Computed values

Compound; Symmetry; System; Method; Remark; Result
Au7Ag3Sn2Bi3; No. 156; at p = 3 GPa; DFT (PBE); -; volume change -3.736 %
Ca3ZrOsO7; No. 107; -; SevenNet-0 (machine-learned potential); without LO-TO splitting; maximum zone-center phonon frequency (no LO-TO splitting) 707 cm⁻¹